GLLB-SC predicts that Ga₆P₅As [P4̄m2] (+0.5% uniaxial strain along [100]) has a me* of 0.32 m₀.
PET-OMat-S (machine-learned potential) predicts that In₇GaAsSb₇ [R3m] has a minimum optical phonon frequency ω_min at the Γ point (imaginary modes negative) of 15.57 1/cm.
PET-OMAD-S (machine-learned potential) predicts that Sn₂SbI [P6̄m2] has a VRH shear modulus G of 16.02 GPa, an E_VRH of 41.49 GPa, a second-order elastic constant C11 of 45.35 GPa, a second-order elastic constant C12 of 21.09 GPa, a second-order elastic constant C13 of 28.30 GPa and a second-order elastic constant C33 of 65.75 GPa.
SevenNet-0 (machine-learned potential) gives ZrSi₃O₈ [Immm] a volume per atom of 9.3 Å^3/atom.
PBE+D3(BJ) predicts that LiMg₂Hg [Fm3̄m] has a volume per atom of 18.4 Å^3/atom.
B3LYP gives CdCl2-type CoCl2 [R-3m] a magnetic moment of 1.00 μ_B/atom.
PET-MAD-S 1.6 (machine-learned potential) gives Li4Ti2SiGeO10 [P-4m2] a volume per atom of 10.4 Å^3/atom.
GW (G₀W₀@PBE) predicts that ScAlGa₂N₄ [Pm] has a calculated band gap of 3.76 eV.
SevenNet-l3i5 (machine-learned potential) gives YTaAg2Cu8 [R3m] a second-order elastic constant C44 of 32.65 GPa, a Poisson's ratio (Voigt–Reuss–Hill average) of 0.371, a polycrystalline longitudinal sound velocity of 4.329 km s⁻¹, a transverse elastic wave velocity in the polycrystal of 1.957 km s⁻¹ and a ΘD (elastic) of 270.5 K.
DFT (PBE) predicts that Co2GaSn [P4/mmm] (at 6 GPa) has a (V − V0)/V0 of -3.755 %.
DFT (LDA) gives YGe₂TaO₆ [Fm3̄m] a density of 6.277 g/cc, an average nearest-neighbor distance of 2.149 Å, a length of lattice vector a of 8.147 Å and an average distance from the Y site to its 6 nearest neighbors of 2.132 Å.
AM05 predicts that rock-salt MgSe has a calculated band gap of 1.81 eV. Experiment gives MgSe (zinc blende, F-43m) a band gap of 4.05 eV (300 K).
DFT (PBEsol) gives Na₂TaNbO₆ [Pmm2] (at 9 GPa) a calculated lowest direct bandgap of 2.160 eV.
DFT (PBEsol) predicts that InGaAlN₃ [P3m1] (-1.5% biaxial strain in the (0001) plane) has a calculated lowest direct bandgap of 0.648 eV.
SevenNet-0 (machine-learned potential) predicts that zinc-blende SiC has a heat of formation of -0.28 eV/atom. In the lab, it shows a formation enthalpy of -62.7 kJ/mol (3C, 298 K).
DFT (PBE) gives hcp Mg (-3.6% biaxial strain in the (11-20) plane, other dimensions held) (remark: doubtful) a mean density of states in a window of roughly ±0.2 eV centred on EF of 0.357 states/eV per atom.